DFT results

Task: estimate the HSE06 result for monoclinic Zn₂NiTeO₆ (space group C2/c).
Answer: theoretical band gap 2.23 eV

Task: estimate the r2SCAN result for Hf4AlC2 (space group Cmcm).
Answer: resistivity times mean free path along worst axis 26.6 ×10⁻¹⁶ Ω m²